Calculated properties

| Formula | Space group | System | Functional | Remark | Result |
|---|---|---|---|---|---|
| near-interface Si dangling bond (three N neighbours) with an extra F, Si₃N₄ on polar-face GaN | - | Si₃N₄/GaN interface #2 (N-polar, (000-1)), 5.1 Å on the amorphous Si₃N₄ side | HSE06 | one site in one model; shallow levels aren't counted; a lower structure may be missing | charge state stable throughout the band gap of GaN 0.00 e |
| bulk BaF₂ crystal | Fm-3m | etch reaction BaF2(s) + 2 NH3(g) → BaF2(NH3)2(g) | RPBE//r²SCAN+rVV10 | only r2SCAN+rVV10 has a lab check's verdict | total reaction energy per atom removed 1.83 eV |
| alpha-beryllium oxide | - | iron in an interstitial position (Feᵢ), growth conditions chosen to minimise the dopant's formation energy, Fe chemical potential 0 eV referenced to the element | r²SCAN with HSE06 band edges | a lower state may be missing; not converged with the cell's size; not checked against measurements | defect formation energy of the -2 charge state for EF at the valence band edge 26.33 eV |
| bare Co(0001) slab | - | O atom (bonded to S, and to Co of the surface) of intact adsorbed MeSO3H, at a coverage of 1.19/nm² | RPBE ΔSCF on r²SCAN+rVV10 geometries | not checked against measurements; at best metastable, as a reacted form is lower | core-level O 1s binding-energy shift (relative to O bonded to S in gaseous MeSO3H, 1.43 Å from its heavy neighbour, after adding the adsorbate-free surface's work function) -1.46 eV |
| hexagonal tantalum disilicide | P6₂22, no. 180 | Sn impurity, chemical potentials bounded by the elemental phases or spontaneous vacancy formation, competing compounds not considered | RPBE on r²SCAN geometries | the same calculation in r2SCAN missed its lab check | Ta-rich equilibrium activation enthalpy of diffusion via V_Si, with its most stable site as the zero of energy 1.68 eV; Q (V_Si mechanism, equilibrium, Si-rich, from the most stable site) 2.35 eV |
| aqueous-phase oxidation of Zn(OH)(H₂O)₂-TeH (a model cluster for ZnTe) with Br₂ at the Zn-Te bond | - | with 3 extra water molecules treated explicitly, 1 mol L⁻¹ etchant, oxidation via a multistep mechanism | B3LYP-D4/C-PCM | this method missed its lab check; the metal has fewer neighbors than in many solids, so may react far more easily than its film; the metal may hold too few waters; ωB97M-V's barriers on metals are below measured ones | ΔG at 25 °C from the lower to the upper of the two points defining the ωB97M-V barrier 2.3 kJ/mol |
| an O vacancy with added H near the interface of SiO2 on Si0.75Ge0.25(001) strained to Si | - | 1.8 Å into the amorphous SiO2 from interface 1 | HISS | one site in one model; its depth differs with its charge; not checked against measurements | binding energy of H relative to a free H atom (positive if bound), charge state 0 before and after binding 1.81 eV; energy gain on capture of a neutral H atom from vacuum (Fermi level at the centre of the Si₀.₇₅Ge₀.₂₅ gap, positive if exothermic) 1.81 eV; energy released on binding a free H atom with the Fermi level at the bottom of the Si₀.₇₅Ge₀.₂₅ conduction band 1.86 eV |
| a-SiO₂ with 4.1 surface OH sites per nm² | - | band of the Si-O stretch of OH bonded to Si (mixed with the bend of OH bonded to Si; motion of the slab's own bonds; the higher in wavenumber of 2 such; one mode per cell) at the reacting site after the step O-H* + SiMe3(OEt) → O-SiMe2(OEt)* + CH4, 1.5 nm² supercell | r²SCAN+rVV10 | one small patch, and a learned potential made the glass; the product may have lower forms | d_avg of the bonds involved in the stretching mode 1.598 Å; longitudinal Cartesian force constant between the bonded atoms 31.4 eV/Å²; participation of the named motion in the band 64 % |